Computed values

crystal, symmetry, theory, result
LiCdI3, P-3m1, r2SCAN with spin-orbit coupling, VB-edge spin splitting Δv from r2SCAN 0.000 meV; r2SCAN Rashba coefficient αR at the valence band maximum 0.00 eV Å; r²SCAN spin-splitting energy ΔE at the CBM 0.000 meV; Rashba coupling strength αR at the bottom of the conduction band in r2SCAN 0.00 eV Å; valley splitting energy at the top of the valence band with the r2SCAN meta-GGA 0.000 meV
trigonal Li3SbTe3, P31m, r2SCAN with spin-orbit coupling, VB-edge spin splitting Δv from r2SCAN 38 meV; r2SCAN Rashba coefficient αR at the valence band maximum 0.74 eV Å; r²SCAN spin-splitting energy ΔE at the CBM 1 meV; Rashba coupling strength αR at the bottom of the conduction band in r2SCAN 0.06 eV Å; valley splitting energy at the top of the valence band with the r2SCAN meta-GGA 0.000 meV
orthorhombic CsCu2I3, Cmcm, r2SCAN with spin-orbit coupling, VB-edge spin splitting Δv from r2SCAN 0.000 meV; r2SCAN Rashba coefficient αR at the valence band maximum 0.00 eV Å; r²SCAN spin-splitting energy ΔE at the CBM 0.000 meV; Rashba coupling strength αR at the bottom of the conduction band in r2SCAN 0.00 eV Å; valley splitting energy at the top of the valence band with the r2SCAN meta-GGA 0.000 meV
orthorhombic CsPbBr3, Pmmn, r2SCAN with spin-orbit coupling, VB-edge spin splitting Δv from r2SCAN 0.000 meV; r2SCAN Rashba coefficient αR at the valence band maximum 0.00 eV Å; r²SCAN spin-splitting energy ΔE at the CBM 0.000 meV; Rashba coupling strength αR at the bottom of the conduction band in r2SCAN 0.00 eV Å; valley splitting energy at the top of the valence band with the r2SCAN meta-GGA 0.000 meV
monoclinic OsAsTe, P21, r2SCAN with spin-orbit coupling, VB-edge spin splitting Δv from r2SCAN 9 meV; r2SCAN Rashba coefficient αR at the valence band maximum 0.14 eV Å; fraction of the valence-band-edge spin texture along a single axis (r2SCAN) 86 %; overall single-axis fraction of the VBM spin texture (r2SCAN) 80 %; r²SCAN spin-splitting energy ΔE at the CBM 5 meV
rhombohedral Rb3Sb7, R3m, r2SCAN with spin-orbit coupling, VB-edge spin splitting Δv from r2SCAN 6 meV; r2SCAN Rashba coefficient αR at the valence band maximum 0.27 eV Å; fraction of the valence-band-edge spin texture along a single axis (r2SCAN) 88 %; overall single-axis fraction of the VBM spin texture (r2SCAN) 61 %; r²SCAN spin-splitting energy ΔE at the CBM 5 meV
SrTa2O3(BO3)2, R32, r2SCAN with spin-orbit coupling, VB-edge spin splitting Δv from r2SCAN 0.000 meV; r2SCAN Rashba coefficient αR at the valence band maximum 0.00 eV Å; energy of the split-off conduction band above the conduction band edge with the r²SCAN meta-GGA 0.334 eV; r²SCAN spin-splitting energy ΔE at the CBM 3 meV; Rashba coupling strength αR at the bottom of the conduction band in r2SCAN 0.10 eV Å
monoclinic La2ThSnS3, Cc, r2SCAN with spin-orbit coupling, VB-edge spin splitting Δv from r2SCAN 41 meV; r²SCAN spin-splitting energy ΔE at the CBM 12 meV; Rashba coupling strength αR at the bottom of the conduction band in r2SCAN 0.14 eV Å; r²SCAN single-axis weight of the spin polarisation at the bottom of the conduction band 67 %; overall weight of one spin axis in the CB-edge spin texture with the r2SCAN meta-GGA 67 %